At the r2SCAN meta-GGA level, La3Pt4 in R-3 shows a second-order elastic constant C15 of -4.9 GPa.

According to r²SCAN+rVV10, the manganese chromium vanadium telluride Mn2CrVTe6 in R3, No. 146 has a second-order elastic constant C15 of -1.3 GPa.

At the r²SCAN+rVV10 level, GaBa12Si3S20 in Pm, No. 6 shows a second-order elastic constant C11 of 73.2 GPa, a second-order elastic constant C12 of 34.6 GPa, a second-order elastic constant C13 of 25.3 GPa, a second-order elastic constant C22 of 97.3 GPa, a second-order elastic constant C23 of 27.6 GPa and a second-order elastic constant C33 of 72.9 GPa.

At the r2SCAN meta-GGA level, the strontium platinum phosphide Sr4Pt3P in Pmm2, No. 25 shows a second-order elastic constant C44 of 27.7 GPa, a second-order elastic constant C55 of 24.6 GPa and a second-order elastic constant C66 of 22.7 GPa.

At the r2SCAN meta-GGA level, Ni3IrGe4 in Pm shows a second-order elastic constant C11 of 256 GPa, a second-order elastic constant C12 of 155 GPa, a second-order elastic constant C13 of 116 GPa, a second-order elastic constant C22 of 202 GPa, a second-order elastic constant C23 of 116 GPa and a second-order elastic constant C33 of 225 GPa.

According to r²SCAN+rVV10, the calcium indium telluride CaIn2Te4 in Cccm, No. 66 has a second-order elastic constant C44 of 4.3 GPa, a second-order elastic constant C55 of 15.6 GPa and a second-order elastic constant C66 of 18.3 GPa.

At the r2SCAN meta-GGA level, Mo5Ge3C in P63/mcm, No. 193 shows a second-order elastic constant C11 of 369 GPa, a second-order elastic constant C12 of 181 GPa, a second-order elastic constant C13 of 148 GPa, a second-order elastic constant C33 of 349 GPa and a second-order elastic constant C44 of 97.2 GPa.

At the r2SCAN meta-GGA level, Na2CoS2 in Ibam shows a second-order elastic constant C44 of 14.7 GPa, a second-order elastic constant C55 of 22.3 GPa and a second-order elastic constant C66 of 17.0 GPa.

According to r2SCAN meta-GGA, the cerium osmium boride CeOs4B4 in P42/n, No. 86 has a second-order elastic constant C16 of 23.9 GPa.

According to r2SCAN meta-GGA, the iron cobalt aluminum silicide Fe2Co4AlSi in R-3m, No. 166 has a second-order elastic constant C11 of 410 GPa, a second-order elastic constant C12 of 138 GPa, a second-order elastic constant C13 of 110 GPa, a second-order elastic constant C33 of 440 GPa, a second-order elastic constant C44 of 109 GPa and a second-order elastic constant C14 of -36.6 GPa.

According to r2SCAN meta-GGA, the magnesium molybdenum nitride Mg3MoN4 in C2/m, No. 12 has a second-order elastic constant C11 of 118 GPa, a second-order elastic constant C12 of 69.1 GPa, a second-order elastic constant C13 of 83.4 GPa, a second-order elastic constant C22 of 220 GPa, a second-order elastic constant C23 of 129 GPa and a second-order elastic constant C33 of 225 GPa.

At the r²SCAN+U level, NiCr2TiO6 in R3 shows a second-order elastic constant C11 of 366 GPa, a second-order elastic constant C12 of 161 GPa, a second-order elastic constant C13 of 152 GPa, a second-order elastic constant C33 of 327 GPa, a second-order elastic constant C44 of 117 GPa and a second-order elastic constant C14 of -3.1 GPa.

According to r2SCAN meta-GGA, intermetallic Y4Ni3Al16 in P4/mmm, No. 123 has a second-order elastic constant C11 of 192 GPa, a second-order elastic constant C12 of 53.5 GPa, a second-order elastic constant C13 of 42.3 GPa, a second-order elastic constant C33 of 209 GPa, a second-order elastic constant C44 of 56.1 GPa and a second-order elastic constant C66 of 88.8 GPa.

At the r2SCAN meta-GGA level, silver(II) pyrosulfate in P-1, No. 2 shows a second-order elastic constant C45 of -8.9 GPa, a second-order elastic constant C46 of -7.0 GPa and a second-order elastic constant C56 of 7.0 GPa.

According to r²SCAN+rVV10, the nickel cobalt telluride NiCoTe4 in P2/m, No. 10 has a second-order elastic constant C44 of 36.0 GPa, a second-order elastic constant C55 of 17.2 GPa, a second-order elastic constant C66 of 16.6 GPa, a second-order elastic constant C15 of 1.7 GPa, a second-order elastic constant C25 of -11.1 GPa and a second-order elastic constant C35 of 12.8 GPa.

At the r2SCAN meta-GGA level, Zr4CoCuP2 in Pm shows a second-order elastic constant C44 of 118 GPa, a second-order elastic constant C55 of 86.8 GPa, a second-order elastic constant C66 of 97.0 GPa, a second-order elastic constant C15 of -7.0 GPa, a second-order elastic constant C25 of 6.1 GPa and a second-order elastic constant C35 of -10.3 GPa.

According to r²SCAN+rVV10, PbSbF7 in P-1, No. 2 has a second-order elastic constant C45 of 0.3 GPa, a second-order elastic constant C46 of 1.2 GPa and a second-order elastic constant C56 of 3.3 GPa.

According to r2SCAN meta-GGA, intermetallic Sr4Cu3Al in Pmm2, No. 25 has a second-order elastic constant C11 of 50.2 GPa, a second-order elastic constant C12 of 24.2 GPa, a second-order elastic constant C13 of 22.4 GPa, a second-order elastic constant C22 of 37.1 GPa, a second-order elastic constant C23 of 25.7 GPa and a second-order elastic constant C33 of 29.2 GPa.

At the r²SCAN+rVV10 level, Rb2Mn2C12O12·2H2O in P21/c, No. 14 shows a second-order elastic constant C11 of 66.3 GPa, a second-order elastic constant C12 of 22.6 GPa, a second-order elastic constant C13 of 36.7 GPa, a second-order elastic constant C22 of 58.2 GPa, a second-order elastic constant C23 of 28.0 GPa and a second-order elastic constant C33 of 113 GPa.

According to r2SCAN meta-GGA, intermetallic Ti2Ta2Nb3 in C2/m, No. 12 has a second-order elastic constant C44 of 43.6 GPa, a second-order elastic constant C55 of 28.7 GPa, a second-order elastic constant C66 of 10.4 GPa, a second-order elastic constant C15 of -0.9 GPa, a second-order elastic constant C25 of 2.9 GPa and a second-order elastic constant C35 of -2.0 GPa.

According to r²SCAN+U, Ag2Ni3F8 in C2/m has a second-order elastic constant C44 of 20.3 GPa, a second-order elastic constant C55 of 16.6 GPa, a second-order elastic constant C66 of 7.0 GPa, a second-order elastic constant C15 of 5.1 GPa, a second-order elastic constant C25 of 0.5 GPa and a second-order elastic constant C35 of 7.8 GPa.

At the r2SCAN meta-GGA level, La4AgAl in P21/m shows a second-order elastic constant C11 of 66.0 GPa, a second-order elastic constant C12 of 22.9 GPa, a second-order elastic constant C13 of 39.7 GPa, a second-order elastic constant C22 of 52.7 GPa, a second-order elastic constant C23 of 28.0 GPa and a second-order elastic constant C33 of 66.4 GPa.

At the r2SCAN meta-GGA level, the magnesium gallium fluoride MgGaF5 in P212121, No. 19 shows a second-order elastic constant C11 of 116 GPa, a second-order elastic constant C12 of 57.3 GPa, a second-order elastic constant C13 of 37.7 GPa, a second-order elastic constant C22 of 129 GPa, a second-order elastic constant C23 of 40.7 GPa and a second-order elastic constant C33 of 148 GPa.

At the r2SCAN meta-GGA level, intermetallic BaPd2Sn in P63/mmc, No. 194 shows a second-order elastic constant C11 of 124 GPa, a second-order elastic constant C12 of 57.9 GPa, a second-order elastic constant C13 of 28.2 GPa, a second-order elastic constant C33 of 79.8 GPa and a second-order elastic constant C44 of 13.4 GPa.

At the r2SCAN meta-GGA level, Sc5GeTe4 in I4/m shows a second-order elastic constant C11 of 122 GPa, a second-order elastic constant C12 of 38.3 GPa, a second-order elastic constant C13 of 26.2 GPa, a second-order elastic constant C33 of 162 GPa, a second-order elastic constant C44 of 29.3 GPa and a second-order elastic constant C66 of 32.9 GPa.

At the r2SCAN meta-GGA level, intermetallic Ba2Ag2Al in C2/c, No. 15 shows a second-order elastic constant C11 of 38.7 GPa, a second-order elastic constant C12 of 15.6 GPa, a second-order elastic constant C13 of 24.9 GPa, a second-order elastic constant C22 of 50.4 GPa, a second-order elastic constant C23 of 25.4 GPa and a second-order elastic constant C33 of 52.7 GPa.

According to r2SCAN meta-GGA, intermetallic TaNi2Ir in Amm2, No. 38 has a second-order elastic constant C44 of 131 GPa, a second-order elastic constant C55 of 83.1 GPa and a second-order elastic constant C66 of 101 GPa.

According to r2SCAN meta-GGA, intermetallic CoNi3 in Pmmm, No. 47 has a second-order elastic constant C11 of 424 GPa, a second-order elastic constant C12 of 168 GPa, a second-order elastic constant C13 of 82.6 GPa, a second-order elastic constant C22 of 316 GPa, a second-order elastic constant C23 of 169 GPa and a second-order elastic constant C33 of 418 GPa.

According to r²SCAN+rVV10, C7H5NO5Sr in P-1, No. 2 has a second-order elastic constant C44 of 11.8 GPa, a second-order elastic constant C55 of 21.9 GPa, a second-order elastic constant C66 of 16.6 GPa, a second-order elastic constant C14 of -5.7 GPa, a second-order elastic constant C15 of 5.2 GPa and a second-order elastic constant C16 of -10.8 GPa.

According to r²SCAN+rVV10, P4N4Cl8 (K form) has a second-order elastic constant C16 of -3.6 GPa.

At the r2SCAN meta-GGA level, the barium calcium silicide BaCa4Si3 in P4/mmm, No. 123 shows a second-order elastic constant C11 of 70.2 GPa, a second-order elastic constant C12 of 21.7 GPa, a second-order elastic constant C13 of 22.4 GPa, a second-order elastic constant C33 of 80.8 GPa, a second-order elastic constant C44 of 26.9 GPa and a second-order elastic constant C66 of 28.9 GPa.

At the r2SCAN meta-GGA level, the barium niobium vanadium oxide BaNb2V2O11 in R-3m, No. 166 shows a second-order elastic constant C11 of 178 GPa, a second-order elastic constant C12 of 81.7 GPa, a second-order elastic constant C13 of 55.1 GPa, a second-order elastic constant C33 of 119 GPa, a second-order elastic constant C44 of 38.1 GPa and a second-order elastic constant C14 of 11.3 GPa.